{"compound": "a-SiO2 substrate with 4.1 Si-CH3 sites per square nanometre", "system": "Mo(CO)6 adsorbed, 1.45 nm² cell", "method": "r2SCAN+rVV10", "remark": "one patch of a glass that a learned potential made; the slab may have a lower form", "shortest distance from the molecule's O to the surface's Si [Å]": 3.49, "net Bader charge of the adsorbed molecule [e]": -0.02}
{"compound": "non-crystalline Si3N4 with 4.3 surface NH2 and 4.3 surface NH per square nanometer", "system": "Mo(CO)6 adsorbed on a full inhibitor layer of 1,2,4-triazole (bound by triazole + NH2* → C2H2N3* + NH3; 3.4 per nm²), 1.16 nm² cell", "method": "r2SCAN+rVV10", "remark": "one patch of a glass that a learned potential made; the slab has a lower form", "shortest distance from the molecule's O to the surface's Si [Å]": 3.15, "height of the precursor's Mo above the undisturbed layer's top heavy atom [Å]": 1.5, "net Bader charge of the adsorbed molecule [e]": -0.03}